## Cr4ZrSe8 [P-3m1], on the lattice of Cr4TiSe8
GGA-PBEsol results
mean distance to the nearest neighbour: 2.500 Å
mean distance from the Zr site to its 8 nearest neighbours: 2.711 Å

## Hf₆NiGa₂ [P6̄2m], -1.5% [0001] uniaxial strain, lateral dimensions fixed
r2SCAN meta-GGA results
mean distance to the nearest neighbour: 2.728 Å
shortest distance from Hf to its first shell of neighbours: 2.553 Å
longest distance from Hf to its first shell of neighbours: 3.294 Å

## high-pressure UO₃, [100]–[010] shear strain: +1.8%
r2SCAN meta-GGA results
remark: doubtful: two programs disagree under PBEsol
mean distance to the nearest neighbour: 1.934 Å
shortest distance from U to its first shell of neighbours: 1.838 Å
longest distance from U to its first shell of neighbours: 1.867 Å

## HfSnSe₂Te₂ [Cm], in the HfTiSe₂Te₂ lattice
r²SCAN+D3(BJ) results
mean distance to the nearest neighbour: 2.713 Å
mean distance from the Sn site to its 6 nearest neighbours: 2.800 Å

## CuNi₃Sn₃ [Cm], in the AuNi₃Sn₃ lattice
r2SCAN meta-GGA results
mean distance to the nearest neighbour: 2.550 Å
mean distance from the Cu site to its 12 nearest neighbours: 2.942 Å

## FePd₄Zn [P4/mmm], [110]–[001] shear strain: +3.6%
GGA-PBEsol results
remark: not the ground state
mean distance to the nearest neighbour: 2.545 Å
shortest distance from Fe to its first shell of neighbours: 2.539 Å
longest distance from Fe to its first shell of neighbours: 2.798 Å

## YCuZnIn₂ [I4mm], in the YCuZnAl₂ lattice
r2SCAN meta-GGA results
mean distance to the nearest neighbour: 2.498 Å
mean distance from the In site to its 8 nearest neighbours: 2.719 Å

## SrTeWO₆ [P3]
r2SCAN meta-GGA results
remark: doubtful: two programs disagree under PBEsol
mean distance to the nearest neighbour: 1.928 Å

## Sc₂IrAgAl₄ [Amm2], -1.5% biaxial strain in (010), no Poisson relaxation
r2SCAN meta-GGA results
mean distance to the nearest neighbour: 2.580 Å
shortest distance from Sc to its first shell of neighbours: 2.715 Å
longest distance from Sc to its first shell of neighbours: 3.249 Å

## AlGaPbBr6 [R3], +1% uniaxial strain along [11-20], other dimensions held
r²SCAN+D3(BJ) results
mean distance to the nearest neighbour: 2.449 Å
shortest distance from Al to its first shell of neighbours: 2.325 Å
longest distance from Al to its first shell of neighbours: 2.434 Å

## β-Zn₂V₂O₇, -4.5% biaxial strain in (001), no Poisson relaxation
HSE06 hybrid DFT results
mean distance to the nearest neighbour: 1.728 Å
shortest distance from Zn to its first shell of neighbours: 1.937 Å
longest distance from Zn to its first shell of neighbours: 2.365 Å

## GaBSb₂ [R3m], in the InBSb₂ lattice
GGA-PBEsol results
mean distance to the nearest neighbour: 2.452 Å
mean distance from the Ga site to its 4 nearest neighbours: 2.668 Å

## ordered MnSe₀.₂Te₀.₈ [I4̄m2], in the Cd₅SeTe₄ lattice
HSE06 hybrid DFT results
mean distance to the nearest neighbour: 2.792 Å
mean distance from the Mn site to its 4 nearest neighbours: 2.807 Å

## Mn3Pd [I4/mmm], on the lattice of Mn3Co
GGA-PBEsol results
mean distance to the nearest neighbour: 2.408 Å
mean distance from the Pd site to its 12 nearest neighbours: 2.432 Å

## RuCuP [F4̄3m], in the RuPtP lattice
r2SCAN meta-GGA results
mean distance to the nearest neighbour: 2.413 Å
mean distance from the Cu site to its 4 nearest neighbours: 2.413 Å

## V₂Ni₇ [C2/m], in the Ta₂Ni₇ lattice
r2SCAN meta-GGA results
mean distance to the nearest neighbour: 2.374 Å
mean distance from the V site to its 16 nearest neighbours: 2.775 Å

## Hf₅Ga₄ [P6₃/mcm], in the Hf₅Al₄ lattice
r2SCAN meta-GGA results
mean distance to the nearest neighbour: 2.783 Å
mean distance from the Ga site to its first shell of neighbours: 2.889 Å

## TiAg₂Al [Fm3̄m], in the TiCu₂Al lattice
r2SCAN meta-GGA results
mean distance to the nearest neighbour: 2.590 Å
mean distance from the Ag site to its 8 nearest neighbours: 2.590 Å

## Sc4S3 [Cmmm], -4.5% biaxial strain in the (001) plane, other dimensions held
r2SCAN meta-GGA results
mean distance to the nearest neighbour: 2.461 Å
shortest distance from S to its first shell of neighbours: 2.439 Å
longest distance from S to its first shell of neighbours: 2.524 Å

## HfCdMg₂ [P4/mmm], in the TiCdMg₂ lattice
GGA-PBEsol results
mean distance to the nearest neighbour: 2.970 Å
mean distance from the Hf site to its 12 nearest neighbours: 3.007 Å

## BeCd₃Te₄ [I4̄2m], [100]–[001] shear strain: +1.12%
HSE06 hybrid DFT results
mean distance to the nearest neighbour: 2.602 Å
shortest distance from Cd to its first shell of neighbours: 2.823 Å
longest distance from Cd to its first shell of neighbours: 2.860 Å

## Gd₂S₂Te [P3̄m1], in the Ac₂S₂Te lattice
GGA-PBEsol results
mean distance to the nearest neighbour: 2.943 Å
mean distance from the Gd site to its 4 nearest neighbours: 2.849 Å

## AuPd2InSn4 [P-3m1], on the lattice of AuCu2InSn4
r2SCAN meta-GGA results
mean distance to the nearest neighbour: 2.723 Å
mean distance from the Pd site to its 8 nearest neighbours: 2.742 Å

## Y₃Ru₂Al [P4/mmm], in the Y₃Ru₂In lattice
GGA-PBEsol results
mean distance to the nearest neighbour: 2.964 Å
mean distance from the Al site to its 14 nearest neighbours: 3.331 Å

## MgCd₂F₆ [P3̄1m], in the MgZn₂F₆ lattice
GGA-PBEsol results
mean distance to the nearest neighbour: 1.947 Å
mean distance from the Cd site to its 6 nearest neighbours: 2.136 Å

## In7P2As3Sb2 [R3m], +1.5% uniaxial strain along [0001], other dimensions held
r2SCAN meta-GGA results
mean distance to the nearest neighbour: 2.653 Å
shortest distance from Sb to its first shell of neighbours: 2.766 Å
longest distance from Sb to its first shell of neighbours: 2.862 Å

## MgZn₃S₂Se₂ [Pmm2], in the CdZn₃S₂Se₂ lattice
HSE06 hybrid DFT results
mean distance to the nearest neighbour: 2.437 Å
mean distance from the Mg site to its 4 nearest neighbours: 2.519 Å

## Zr₂SOH₂Br₂ [Pm], [100]–[010] shear strain: +1.2%
r²SCAN+D3(BJ) results
mean distance to the nearest neighbour: 2.247 Å
shortest distance from S to its first shell of neighbours: 2.568 Å
longest distance from S to its first shell of neighbours: 2.673 Å

## SbIn₃S₄Te₂ [Cm], +1.6% [001] uniaxial strain, lateral dimensions fixed
HSE06 hybrid DFT results
mean distance to the nearest neighbour: 2.537 Å
shortest distance from Te to its first shell of neighbours: 2.725 Å
longest distance from Te to its first shell of neighbours: 3.022 Å

## FeRu₃Al₁₂ [Amm2], -2.25% biaxial strain in (001), no Poisson relaxation
r2SCAN meta-GGA results
mean distance to the nearest neighbour: 2.375 Å
shortest distance from Al to its first shell of neighbours: 2.322 Å
longest distance from Al to its first shell of neighbours: 2.533 Å

## GaHfZr₂N₄ [P2/m], in the ScHfZr₂N₄ lattice
GGA-PBEsol results
mean distance to the nearest neighbour: 2.220 Å
mean distance from the Ga site to its 6 nearest neighbours: 2.184 Å

## PdPtZnTe₆ [P312], in the PdPtNiTe₆ lattice
GGA-PBEsol results
mean distance to the nearest neighbour: 2.679 Å
mean distance from the Zn site to its 6 nearest neighbours: 2.725 Å